Simulation summary

Task: estimate the r2SCAN meta-GGA result for the (11-20) surface of RhCoPt2 in R-3m (8.1 Å film) (remark: doubtful).
Answer: workfunction 4.8 eV

Task: estimate the DFT (PBEsol) result for Sb substituting for Ni in Ni in Fm-3m (1 in 27) (remark: doubtful).
Answer: total spin moment m<sub>s</sub> of the cell 13.45 μ_B

Q: What does DD-r2SCANH give for Hf<sub>Mg</sub> in akimotoite (magnesium metasilicate) (site fraction 1/14) (remark: doubtful: differences from other cells or methods may come from unequal k-meshes, smearings or other settings)?
A: The largest local spin magnetic moment μ<sub>spin</sub> is 1.383 μ_B.

Q: What does r2SCAN meta-GGA give for Si substituting for Ge in YPt2Ge in Pnma (1 in 8)?
A: The density of states N(E) averaged over approximately E<sub>F</sub> ± 0.4 eV is 0.341 states/eV per atom.